Simulation summary

Task: estimate the HSE06 on r²SCAN geometries result for a Ga atom (bonded to 5 O; 3.63 Å from the defect) at an O vacancy holding one H (charge -1; as H on metal; the missing O was bonded to 1 In and 3 Zn; nearest metals In at 1.6 Å, In at 1.8 Å, Zn at 2.0 Å, Zn at 3.6 Å and In at 3.9 Å) in amorphous InGaZnO<sub>4</sub> generated with a cooling rate of 270 K/ps (remark: such values missed their lab check; a learned potential made the glass; metals trap two of the electrons, and in HSE06 such forms are almost never as stable as charge +1; includes a lasting rearrangement of the glass).
Answer: ⁷¹Ga quadrupole coupling constant (C_Q) 16.7 MHz

Task: estimate the transition-state theory on r²SCAN+rVV10 result for the reaction AlEt3 → AlEt2* + Et* (AlEt3 = triethylaluminium) at a full inhibitor layer of aniline (bound by aniline → C6H6N* + ½ H2; 1.9 per nm²) on bare Ru(0001) (1.57 nm² cell, gas at 10 Pa) (remark: not checked against measurements; from a constrained structure, not a true saddle; with estimated vibrations).
Answer: lg(r<sub>net</sub> / s⁻¹) per site, competing pathways excluded, T = 150 °C 4.4, lg(r<sub>net</sub> / s⁻¹) per site, competing pathways excluded, T = 250 °C 4.3 and lg(r<sub>net</sub> / s⁻¹) per site, competing pathways excluded, T = 350 °C 4.3

Q: What does DFT (PBEsol) give for a 3-atom Rh cluster on α-cristobalite SiO2(101) with 2.4 OSiMe3 and 2.4 OH per nm² (lowest form found, unreacted with the surface) (remark: the same calculation in r2SCAN+rVV10 missed its lab check; an atom lies within the surface; may include a change of the surface itself; rests on an intact structure that is metastable against reacting with the surface; a cluster changed between flat and heaped in this method; the flat form isn't level)?
A: The energy gain per atom on clustering of isolated adatoms (positive if clustering is favourable) is 0.73 eV and the energy to remove one atom from the cluster as an isolated adatom is 0.90 eV.

Q: What does PBE0-D3(BJ) on r²SCAN+rVV10 geometries give for the reaction Ta-O + H2 → Ta-H + H-O of one molecule with one Ta-O bond in amorphous Ta2O5 (at one 1.98 Å bond picked for a low transition state and for a low product, with the attacked Ta bonded to 5 O, and the leaving O to 2 Ta at an angle of 105° to the bond) (remark: a learned potential made the glass)?
A: The theoretical gamma-point energy gap of the simulation cell before exposure to the molecule is 5.48 eV and the theoretical band gap E<sub>g</sub> of the simulation cell (Γ point, pre-reactive complex) is 5.48 eV.

Task: estimate the r²SCAN+rVV10 result for a 4-atom Bi cluster on Si(111), with one H on each top Si atom (lowest heaped or upright form).
Answer: closest Bi···Bi contact within the cluster 2.98 Å, nearest-neighbor distance to a surface H atom 3.15 Å, Bader net charge on the supported cluster (positive = electron-deficient) 0.08 e, m<sub>s</sub> of the cluster (Hirshfeld, net) 0.0 Bohr magnetons and E<sub>adh</sub>, frozen free-cluster reference (positive = bound) 0.43 eV

Q: What does hybrid DFT (HSE06) give for a P<sub>N</sub> center in beta-Si<sub>3</sub>N<sub>4</sub> in P6<sub>3</sub>/m (charge +1, spin 1/2, on the N site with 3 Si at a mean 1.73 Å, about C3h symmetry, nucleus: Si with 4 N at 1.72 to 1.74 Å, 3.97 Å from the atom with the most spin, mean of 6 alike) (remark: this charge is never the stable one)?
A: The Voronoi spin population of the atom is 0.000 electrons.

Task: estimate the scalar-relativistic CCSD(T) result for the Cr + La system (two neutral atoms in free space) (zero of energy at infinitely separated atoms, lowest electronic state obtained) (remark: not checked against measurements).
Answer: interaction energy at a separation of 1.5 Å 13.14 eV, interaction energy at a separation of 1.8 Å 1.700 eV, interaction energy at a separation of 2 Å -0.341 eV and interaction energy at a separation of 2.2 Å -0.831 eV

Q: What does DFT (r2SCAN) give for a Ta<sub>i</sub> center in monoclinic HfO<sub>2</sub> in P2<sub>1</sub>/c (total magnetic moment 1 μB for q = -2 and 0 μB for q = -3) (remark: one charge is never the lowest (negative U); one charge would lose its carrier to a band; this method missed its lab check)?
A: The (−3/−2) charge transition level above the VBM is 4.74 eV and the (−3/−2) charge transition level below the CBM is -0.15 eV.